Calculated properties

Y5Sn3N8 (R-3m)
functional: HSE06 hybrid DFT
density of states within about 0.4 eV of the Fermi energy: 0.403 states/eV per atom

RbKAgSb (P-6m2, #187)
functional: r2SCAN meta-GGA
average volume per atom: 35 Å^3/atom

CaZn3O4 (Cm, #8)
functional: DFT (PBEsol)
remark: doubtful
hole effective mass (harmonic mean over directions): 0.776 m₀

Cd3ZnS3Te (P3m1, #156)
functional: CAM-B3LYP
computed minimum direct energy gap: 3.154 eV

Ni7Li3 (C2/m)
functional: BEEF-vdW
magnetization M: 0.3 μ_B/atom

Mg3Au2Zn (Cmmm), -3% uniaxial strain along [010]
functional: r2SCAN meta-GGA
unit cell dimension a: 4.465 Å
length of lattice vector b: 13.11 Å
length of lattice vector c: 3.512 Å
calculated density: 8.599 g cm⁻³
average nearest-neighbour interatomic distance: 2.790 Å
shortest Au–neighbor distance in the first coordination shell: 2.753 Å

Cu4As6N12O (I-43m, #217), at 6 GPa
functional: DFT (PBEsol)
average volume per atom: 12 Å^3/atom

KAu3S2 (R-3m, #166)
functional: HSE06 hybrid DFT
computed bandgap energy: 0.0 eV